At the B3LYP-D4/C-PCM level, the aqueous cleavage of the Si-O bond of Si(CH3)(OH)2-OSiH3 (a cluster model of a low-k organosilicate) by HF2⁻ (2 further explicit waters, etchant at 1 mol/L, associative path) (remark: this method missed its lab check) shows a Gibbs energy change at 25 °C on going from the structure at the foot of the ωB97M-V barrier to the one at its top of 65.6 kJ mol⁻¹.
At the DFT-r2SCAN level, magnesium fluoride in P4₂/mnm (rutile-type, tension parallel to [100] (other stress components fully relaxed)) shows a [010] lateral strain at a longitudinal tensile strain of 1% of -0.6 %, a [010] lateral strain at a longitudinal tensile strain of 2.5% of -1.5 %, a [010] lateral strain at a longitudinal tensile strain of 5% of -3.0 %, a [010] lateral strain at a longitudinal tensile strain of 7.5% of -4.4 %, a [010] lateral strain at a longitudinal tensile strain of 10% of -5.7 % and a [010] lateral strain at a longitudinal tensile strain of 12.5% of -7.0 %.